Simulation summary

BiPb2TaO6 in Amm2 was studied in r2SCAN+rVV10 (remark: doubtful: it relaxed to a cell whose proportions differ from the given one's by over 8%), where its formation energy from the elements equals -1.86 eV atom⁻¹.